Calculated properties

At the DD-RSH-CAM level, substitutional lithium on the silicon site in β-carborundum shows a distance from the Li atom to its nearest neighbour, C (charge -2) of 2.00 Å, a displacement of the Li atom from the lattice site (charge -2) of 0.09 Å, a distance from the Li atom to its nearest neighbour, C (charge -3) of 2.03 Å and a displacement of the Li atom from the lattice site (charge -3) of 0.01 Å.